Formula	Space group	Method	Average distance from the C site to its 4 nearest neighbors [Å]
carborundum	Cm	r2SCAN	1.770